Simulation summary

glassy Ga₂O₃, O atom (neighbours Ga at 1.81 Å (which has 4 O), Ga at 1.91 Å (6 O), Ga at 1.95 Å (5 O)), defect-free, quenched sample 5 / r2SCAN (remark: not checked against measurements; a learned potential made the glass) / ΔE_B(O 1s, initial state) with respect to the pristine-film O average -0.12 eV